| Formula | Symmetry | Case | Functional | Result |
|---|---|---|---|---|
| MgPd4Au3 | I4/mmm | (101) surface, ending in Pd over Au and Pd and, on the other side, ending in Au over Pd and Mg | r2SCAN | average surface energy 1.55 J m⁻²; average isotropic surface stress (positive = tensile) 1.4 N/m |
| Ni₅InP | No. 123 | (101) facet, outermost layer Ni, subsurface Ni and InP and, on the other side, outermost layer Ni, subsurface Ni and Ni | r2SCAN | average surface energy 1.92 J m⁻²; average isotropic surface stress (positive = tensile) 0.3 N/m |
| Co₄Ga₃Al | No. 123 | (100) facet, outermost layer Ga₃Al, subsurface 4 Co and, on the other side, outermost layer 4 Co, subsurface Ga₃Al | r2SCAN | average surface energy 2.36 J m⁻²; average isotropic surface stress (positive = tensile) 2.6 N/m |
| SrZn2AlGe | Imm2 | (001) surface, ending in half a plane of Sr over Ge and, on the other side, ending in half a plane of Sr over Zn | r2SCAN | average surface energy 1.18 J m⁻²; average isotropic surface stress (positive = tensile) 1.0 N/m |
| CdSnSbP | No. 9 | (110) facet, outermost layer Cd, subsurface P and, on the other side, outermost layer Sb, subsurface Cd, Sb and Sn | r2SCAN+rVV10 | average surface energy 0.66 J m⁻²; average isotropic surface stress (positive = tensile) 1.2 N/m |
| ErPdZn | No. 189 | (10-10) facet, outermost layer a half layer of Zn, subsurface Pd and, on the other side, outermost layer a half layer of Zn, subsurface ErPdZn | r2SCAN | average surface energy 1.35 J m⁻²; average isotropic surface stress (positive = tensile) 0.4 N/m |
| Sr₂Ti₂As₂OF₂ | No. 139 | (001) facet, outermost layer a half layer of Sr, subsurface 2 F and, on the other side, outermost layer a half layer of Sr, subsurface As | r2SCAN | average surface energy 1.04 J m⁻²; average isotropic surface stress (positive = tensile) -0.4 N/m |
| PrPt4B | P6/mmm | (10-11) surface, ending in Pr over Pt and, on the other side, ending in Pt over Pt and 2 Pt | r2SCAN | average surface energy 1.73 J m⁻²; average isotropic surface stress (positive = tensile) 2.3 N/m |
| Sr₄Ir₆O₁₉ | No. 197 | (110) facet, outermost layer 0.5 Sr (out of SrO₂), subsurface IrO₂, 3 O, 2 Ir, 3 O, IrO₂, SrO₂ and Ir and, on the other side, outermost layer Sr₀.₅O₂ (out of SrO₂), subsurface Ir | r2SCAN | average surface energy 1.26 J m⁻²; average isotropic surface stress (positive = tensile) 0.4 N/m |
| Sr₅Ge₃ | No. 140 | (112) facet, outermost layer 2 Sr, subsurface Sr and, on the other side, outermost layer Sr, subsurface 2 Sr | r2SCAN | average surface energy 0.65 J m⁻²; average isotropic surface stress (positive = tensile) 0.9 N/m |
| Ba₂ZnTeO₆ | No. 225 | (100) facet, outermost layer O, subsurface 2 Ba and, on the other side, outermost layer ZnTeO₄, subsurface O | r2SCAN | average surface energy 1.22 J m⁻²; energy of occupied surface states above the valence band maximum 0.66 eV; lowest empty surface level below the bottom of the conduction band 0.41 eV; average isotropic surface stress (positive = tensile) 1.5 N/m |
| SmAu₃Al₇ | No. 167 | (10-11) facet, outermost layer Al, subsurface AuAl and Sm and, on the other side, outermost layer Al, subsurface AuAl and Al | r2SCAN | average surface energy 1.34 J m⁻²; average isotropic surface stress (positive = tensile) 0.3 N/m |
| Mg4TeSe2S | P-4m2 | (100) surface, ending in Mg2TeS over Mg2Se2 and, on the other side, ending in Mg2Se2 over Mg2TeS | r2SCAN+rVV10 | average surface energy 0.58 J m⁻²; energy of occupied surface states above the valence band maximum 0.22 eV; average isotropic surface stress (positive = tensile) 0.1 N/m |
| Ca2Pt4Ga3Al | P-4m2 | (001) surface, ending in Ga over 2 Pt and, on the other side, ending in Ca over Pt | r2SCAN | average surface energy 1.16 J m⁻²; average isotropic surface stress (positive = tensile) 0.3 N/m |
| SrAu₆In₄ | No. 174 | (0001) facet, outermost layer SrAu₃In, subsurface Au₃In₃ and, on the other side, outermost layer Au₃In₃, subsurface SrAu₃In | r2SCAN | average surface energy 0.76 J m⁻²; average isotropic surface stress (positive = tensile) 1.5 N/m |
| A15 triniobium germanide | No. 223 | (100) facet, outermost layer Nb, subsurface Nb₂Ge and, on the other side, outermost layer Nb₂Ge, subsurface Nb | r2SCAN | average surface energy 2.18 J m⁻²; average isotropic surface stress (positive = tensile) 2.8 N/m |